First-principles data

formula	system	method	remark	result
(CH₃)₂NNH₂* → CH₃N(CH₂)NH₂* + H* on Rh(111) precovered with 9.9 F/nm²	cell cross-section 1.01 nm^2	harmonic transition-state theory on r2SCAN+rVV10//rev-vdW-DF2	the same calculation in rev-vdW-DF2 missed its lab check on clean surfaces' barriers; the slab's lower magnetic state isn't used; may be too fast, as any rise to the separated fragments isn't counted	base-10 logarithm of the forward reaction rate constant in s⁻¹ at 200 °C 8.9; base-10 logarithm of the forward reaction rate constant in s⁻¹ at 300 °C 9.5; base-10 logarithm of the forward reaction rate constant in s⁻¹ at 400 °C 10.0
SiHOC(CH<sub>3</sub>)(CHC(CH<sub>3</sub>)(O))* → SiOC(CH<sub>3</sub>)(CHC(CH<sub>3</sub>)(O))* + H* on Ir(100)	-	harmonic transition-state theory on RPBE//rev-vdW-DF2	the barrier may be far too high, as the top wasn't joined to the reactant; no saddle, as the path falls straight to the products	base-10 logarithm of the forward reaction rate constant in s⁻¹ at 200 °C 9.2; base-10 logarithm of the forward reaction rate constant in s⁻¹ at 300 °C 10.1; base-10 logarithm of the forward reaction rate constant in s⁻¹ at 400 °C 10.6; 300 °C reverse rate constant per site at unit coverages, log10(k/s⁻¹) 3.8